Computed values

Task: estimate the DD-r2SCAN result for a Cl atom occupying an O lattice site in monoclinic ZrO2 (P2_1/c) (3-fold Zr-coordinated O site, mean distance 2.09 Å, total magnetic moment 0 μB for q = +3 and 1 μB for q = +2, metastable configuration for q = +2) (remark: it has rearranged away from the named sites; the same atoms are lower as another defect; one charge is never the lowest (negative U)).
Answer: (3+/2+) level relative to the valence band maximum 0.88 eV and (3+/2+) level's depth below the conduction band minimum 5.13 eV

Q: What does DD-RSH-CAM give for a Pd interstitial in ZrHfO4 (P2_1) (ordered alloy) (remark: a lower state may be missing; less sure for a partly filled d or f shell; a charge may not be stable; this method missed its lab check)?
A: The (3-/4-) level relative to the valence band maximum is 5.90 eV and the (3-/4-) level's depth below the conduction band minimum is 0.83 eV.

Task: estimate the HSE06 result for the complex formed by a C vacancy defect and an Al atom occupying a Si lattice site in 4H-SiC (C on h and Si on k, m = 0 μB at charge +1, m = 1 μB at charge 0, q = +1 in a metastable configuration).
Answer: (+/0) level relative to the valence band maximum 1.95 eV and (+/0) level's depth below the conduction band minimum 1.19 eV

Task: estimate the DD-r2SCAN result for the complex formed by a Ga vacancy defect and a Be atom occupying a Ga lattice site in GaN (lowest-energy configuration for each charge state) (remark: the spin is unsure; not checked against measurements).
Answer: (-/2-) level relative to the valence band maximum 2.03 eV, pressure coefficient of the (-1/-2) transition level relative to the valence band maximum 1 meV/GPa and pressure coefficient of E_C − ε(-1/-2) 36 meV/GPa

Q: What does G0W0@r2SCAN + r2SCAN relaxation energies give for a Pd interstitial in rhombohedral YOF (remark: a lower state may be missing; less sure for a partly filled d or f shell; an unsure finite-size correction; the host's gap may be too narrow; not converged with the cell's size; not checked against measurements)?
A: The (3+/2+) level relative to the valence band maximum is 1.69 eV.

Task: estimate the HISS result for the complex formed by a H interstitial and a Mg atom occupying a Si lattice site in β-Si3N4 (total magnetic moment 1 μB for q = 0 and 0 μB for q = -1, metastable configuration at q = -1) (remark: this method missed its lab check).
Answer: (0/-) level relative to the valence band maximum 1.33 eV and (0/-) level's depth below the conduction band minimum 5.29 eV

Task: estimate the DD-RSH-CAM result for interstitial Au in AlSb (F-43m) (remark: a lower state may be missing; spin-orbit coupling matters here, and is left out; less sure for a partly filled d or f shell; a charge may not be stable; this method missed its lab check).
Answer: (+/0) level relative to the valence band maximum 1.03 eV, (+/0) level's depth below the conduction band minimum 0.77 eV, (0/-) level relative to the valence band maximum 1.07 eV and (0/-) level's depth below the conduction band minimum 0.72 eV

Q: What does r2SCAN+rVV10 with spin–orbit coupling give for a single chlorine atom adsorbed on a suspended BiOCl monolayer (remark: such values missed their lab check)?
A: The (0/-) level relative to the valence band maximum is 0.90 eV, the (0/-) level's depth below the conduction band minimum is 1.95 eV, the defect level ε(0/-1) with respect to the vacuum level is -6.84 eV, the (-/2-) level relative to the valence band maximum is 3.43 eV, the (-/2-) level's depth below the conduction band minimum is -0.58 eV and the defect level ε(-1/-2) with respect to the vacuum level is -4.31 eV.

Q: What does HSEsol give for Ca on Y's site next to interstitial H in cubic Y2O3 (Ia-3) (in its lowest form at each charge) (remark: its two charges lie on unlike sites or axes; not checked against measurements)?
A: The (+/0) level relative to the valence band maximum is 0.32 eV, the pressure coefficient of the (+1/0) transition level relative to the valence band maximum is -10 meV/GPa and the pressure coefficient of E_C − ε(+1/0) is 37 meV/GPa.

Q: What does DD-RSH-CAM give for Sc on W's site in WO3 (P21/c) (remark: less sure for a partly filled d or f shell)?
A: The (3+/2+) level relative to the valence band maximum is 1.02 eV and the (3+/2+) level's depth below the conduction band minimum is 2.84 eV.

Q: What does HSE06 give for Re on Al's site in Ga3AlP4 (P-43m) (an ordered alloy) (remark: spin-orbit coupling matters here, and is left out; less sure for a partly filled d or f shell; a charge may not be stable)?
A: The (2+/+) level relative to the valence band maximum is 0.05 eV and the (2+/+) level's depth below the conduction band minimum is 2.23 eV.

Task: estimate the r2SCAN with HSE06 band edges result for a Ru atom occupying a Sc lattice site in bixbyite Sc2O3 (8a site, CN = 6 (O), d_avg = 2.12 Å) (remark: not converged with the cell's size; less sure for a partly filled d or f shell; a charge may not be stable; the carriers may be the host's own; the host's gap may be too narrow).
Answer: (3+/2+) level relative to the valence band maximum 0.17 eV and (3+/2+) level's depth below the conduction band minimum 5.52 eV